DFT results

According to ωB97M-V/SMD//B3LYP-D4, the first transition state in the aqueous cleavage of the Ge-H bond of GeH(GeH3)F-H (a cluster model of germanium) by HF (3 further explicit waters, etchant at 1 mol/L, associative path; at this point: Ge-F forms and 2 H transfers) has a WBI of the Ge–H bond to the leaving group of 0.93, a charge of the central Ge in Knizia's intrinsic atomic orbital scheme of 0.74 e, an IAO charge q(H) of the leaving atom of -0.11 e and a Wiberg bond index of the forming Ge–F bond of 0.32.
According to ωB97M-V/SMD//B3LYP-D4, the first transition state in the aqueous cleavage of the Ge-H bond of Ge(OH)3-H by F⁻ (3 further explicit waters, etchant at 1 mol/L, associative path; at this point: Ge-F forms) has a WBI of the Ge–H bond to the leaving group of 0.87, a charge of the central Ge in Knizia's intrinsic atomic orbital scheme of 1.48 e, an IAO charge q(H) of the leaving atom of -0.12 e and a Wiberg bond index of the forming Ge–F bond of 0.13.
According to ωB97M-V/SMD//B3LYP-D4, the second transition state in the aqueous oxidation of the Ge-H bond of Ge(SiH3)F2-H (a cluster model of SiGe) by HO2⁻ (3 further explicit waters, etchant at 1 mol/L, multistep oxidation; at this point: H-O forms, Ge-H breaks and O-O breaks) (remark: probably too high, as this functional overestimates saddles with a long O-O bond) has a WBI of the Ge–H bond to the leaving group of 0.54, a charge of the central Ge in Knizia's intrinsic atomic orbital scheme of 1.20 e and an IAO charge q(H) of the leaving atom of -0.04 e.
According to ωB97M-V/SMD//B3LYP-D4, the transition state in the aqueous oxidation of the Ge-H bond of GeH(GeH3)2-H (a cluster model of germanium) by HO2⁻ (4 further explicit waters, etchant at 1 mol/L, one-step oxidation; at this point: Ge-O forms, H-O forms, Ge-H breaks and O-O breaks) (remark: probably too high, as this functional overestimates saddles with a long O-O bond) has a WBI of the Ge–H bond to the leaving group of 0.61, a charge of the central Ge in Knizia's intrinsic atomic orbital scheme of 0.17 e, an IAO charge q(H) of the leaving atom of 0.07 e and a Wiberg bond index of the forming Ge–O bond of 0.16.
At the ωB97M-V/SMD//B3LYP-D4 level, the transition state in the aqueous oxidation of the Ge-H bond of GeH(GeH3)2-H (a cluster model of germanium) by H2O2 (6 further explicit waters, etchant at 1 mol/L, one-step oxidation; at this point: Ge-O forms, H-O forms, Ge-H breaks, O-O breaks and H transfer) (remark: probably too high, as this functional overestimates saddles with a long O-O bond) shows a WBI of the Ge–H bond to the leaving group of 0.61, a charge of the central Ge in Knizia's intrinsic atomic orbital scheme of 0.19 e, an IAO charge q(H) of the leaving atom of 0.05 e and a Wiberg bond index of the forming Ge–O bond of 0.13.
According to ωB97M-V/SMD//B3LYP-D4, aqueous GeH(SiH3)2-H (before any attack on the bond shown by the dash) has a WBI of the Ge–H bond to the leaving group of 0.97, a charge of the central Ge in Knizia's intrinsic atomic orbital scheme of 0.05 e, an IAO charge q(H) of the leaving atom of -0.07 e, an ε_HOMO of -9.633 eV and an energy of the lowest unoccupied molecular orbital (which may be diffuse) of 1.108 eV.
According to ωB97M-V/SMD//B3LYP-D4, the intermediate in the aqueous oxidation of the Ge-H bond of GeH(GeH3)(OH)-H (a cluster model of germanium) by HO2⁻ (3 further explicit waters, etchant at 1 mol/L, multistep oxidation; at this point: adduct) has a WBI of the Ge–H bond to the leaving group of 0.93, a charge of the central Ge in Knizia's intrinsic atomic orbital scheme of 0.68 e and an IAO charge q(H) of the leaving atom of -0.12 e.
According to ωB97M-V/SMD//B3LYP-D4, the transition state in the aqueous oxidation of the Ge-H bond of Ge(GeH3)2(SiH3)-H (a cluster model of SiGe) by H2O2 (3 further explicit waters, etchant at 1 mol/L, one-step oxidation; at this point: Ge-O forms, H-O forms, Ge-H breaks, O-O breaks and 4 H transfers) (remark: probably too high, as this functional overestimates saddles with a long O-O bond) has a WBI of the Ge–H bond to the leaving group of 0.62, a charge of the central Ge in Knizia's intrinsic atomic orbital scheme of 0.01 e, an IAO charge q(H) of the leaving atom of 0.06 e and a Wiberg bond index of the forming Ge–O bond of 0.12.
At the ωB97M-V/SMD//B3LYP-D4 level, the first intermediate in the aqueous cleavage of the Ge-H bond of GeH(GeH3)2-H (a cluster model of germanium) by water (helped by ethylenediamine) (3 further explicit waters, etchant at 1 mol/L, associative path; at this point: adduct) shows a WBI of the Ge–H bond to the leaving group of 0.92, a charge of the central Ge in Knizia's intrinsic atomic orbital scheme of 0.43 e, an IAO charge q(H) of the leaving atom of -0.11 e and a WBI of the newly formed Ge–O bond of 0.38.
At the ωB97M-V/SMD//B3LYP-D4 level, the transition state in the aqueous oxidation of the Ge-H bond of GeH2(SiH3)-H (a cluster model of SiGe) by H2O2 (3 further explicit waters, etchant at 1 mol/L, one-step oxidation; at this point: Ge-O forms, H-O forms, Ge-H breaks, O-O breaks and 4 H transfers) (remark: probably too high, as this functional overestimates saddles with a long O-O bond) shows a WBI of the Ge–H bond to the leaving group of 0.58, a charge of the central Ge in Knizia's intrinsic atomic orbital scheme of 0.30 e, an IAO charge q(H) of the leaving atom of 0.06 e and a Wiberg bond index of the forming Ge–O bond of 0.14.
At the ωB97M-V/SMD//B3LYP-D4 level, the first transition state in the aqueous cleavage of the Ge-H bond of GeH(SiH3)(OH)-H (a cluster model of SiGe) by HF2⁻ (3 further explicit waters, etchant at 1 mol/L, associative path; at this point: Ge-F forms and 2 H transfers) shows a WBI of the Ge–H bond to the leaving group of 0.93, a charge of the central Ge in Knizia's intrinsic atomic orbital scheme of 0.64 e, an IAO charge q(H) of the leaving atom of -0.11 e and a Wiberg bond index of the forming Ge–F bond of 0.10.
According to ωB97M-V/SMD//B3LYP-D4, the first transition state in the aqueous cleavage of the Ge-H bond of Ge(SiH3)(OH)2-H (a cluster model of SiGe) by OH⁻ (3 further explicit waters, etchant at 1 mol/L, associative path; at this point: Ge-O forms and H transfer) has a WBI of the Ge–H bond to the leaving group of 0.90, a charge of the central Ge in Knizia's intrinsic atomic orbital scheme of 1.01 e, an IAO charge q(H) of the leaving atom of -0.12 e and a Wiberg bond index of the forming Ge–O bond of 0.09.